Within r²SCAN+D3(BJ), a sheet of In2S3 in Cmc21 (1 layer) is found to have a calculated minimum direct energy gap of 2.395 eV. As measured, bulk In2S3 (β, tetragonal, spinel type, I41/amd) has a smallest direct gap of 2.03 eV.